First-principles data

Task: estimate the DFT-r2SCAN result for the (010) surface of Sc2Ga3AlN6 (Cmmm) (19.2 Å film).
Answer: valence band maximum below the vacuum level 3.8 eV

Q: What does WC give for a (010)-oriented surface of Al2In3N2P3 (Imm2) (thickness t = 7.7 Å)?
A: The valence band maximum below the vacuum level is 4.7 eV.

Task: estimate the vdW-DF3-opt2 result for the (100) surface of Cd3Hg2SeTe4 (Imm2) (4.6 Å film).
Answer: valence band maximum below the vacuum level 5.4 eV

Task: estimate the DFT-PBEsol result for a (100)-oriented surface of ordered AlP0.8Sb0.2 (I-4) (thickness t = 17.7 Å).
Answer: valence band maximum below the vacuum level 5.1 eV

Task: estimate the DFT (LDA) result for a (110)-oriented surface of ordered Sr0.8Ca0.2Te (I4/mmm) (thickness t = 6.6 Å).
Answer: valence band maximum below the vacuum level 4.8 eV

Task: estimate the DFT (LDA) result for a (11-20)-oriented surface of ordered In0.25Al0.75As0.75Sb0.25 (P3m1) (thickness t = 6.2 Å).
Answer: valence band maximum below the vacuum level 5.3 eV

Task: estimate the EV93 result for a (10-10)-oriented surface of ZnCd5Se6 (P31m) (thickness t = 6.4 Å).
Answer: valence band maximum below the vacuum level 5.4 eV

Task: estimate the r2SCAN+rVV10 result for the (11-20) surface of PbMn2Cl6 (P-31m) (6.4 Å film).
Answer: valence band maximum below the vacuum level 6.6 eV

Q: What does DFT-r2SCAN give for a (010)-oriented surface of Cd3Se2Te (Cc) (thickness t = 7.6 Å)?
A: The valence band maximum below the vacuum level is 5.8 eV.

Q: What does DFT-PBEsol give for a (100)-oriented surface of ordered Sn0.4Ge0.6Se0.2Te0.8 (Imm2) (thickness t = 8.4 Å)?
A: The valence band maximum below the vacuum level is 4.4 eV.

Task: estimate the DFT-PBEsol result for a (010)-oriented surface of ordered Mg0.2Zn0.8Se0.8Te0.2 (Imm2) (thickness t = 6.1 Å).
Answer: valence band maximum below the vacuum level 5.2 eV

Task: estimate the DFT-HSE06 result for a (100)-oriented surface of Hg3SnS4 (I-42m) (thickness t = 6.0 Å).
Answer: valence band maximum below the vacuum level 6.5 eV